DFT results

CsNaMnAs2O6 (space group P2_1/c) by r2SCAN+U => net magnetic moment μ 0.00 Bohr magnetons per atom
Hf4Se7S (space group P3m1) by r2SCAN+rVV10 => net magnetic moment μ 0.00 Bohr magnetons per atom